DFT results

Calculations on a slab model of the orthorhombic Pca21 Hf0.5Zr0.5O2 (001) surface (free-standing, 6 cation layers) (polar axis c, Hf and Zr in alternate planes, 1×2 cell, with 2 × (OH⁻ added on the positive face and H⁺ added on the negative face), doped with 1 Si for Hf per 53 Å² cell, dopants in the outermost cation layer at the polarization's negative face) with r²SCAN on r²SCAN+rVV10 geometries (remark: the same calculation in r2SCAN+rVV10 missed its lab check; includes a lasting rearrangement of the host; the doped film is only metastable with the dopants in the middle) yield a dopant segregation energy referenced to the film's central layers (negative when segregation is favoured) of -2.006 eV per Si.
With r²SCAN on r²SCAN+rVV10 geometries, we obtain for a free-standing (101) film of 6 cation layers cut from tetragonal (P42/nmc) HfO2 (indexed on a 3.6 × 3.6 × 5.2 Å cell, 1×2 cell, bare, doped with 1 Si for Hf per 89 Å² cell, dopants in the outermost cation layer) (remark: the same calculation in r2SCAN+rVV10 missed its lab check; the doped film is only metastable) a dopant segregation energy referenced to the film's central layers (negative when segregation is favoured) of -0.403 eV per Si.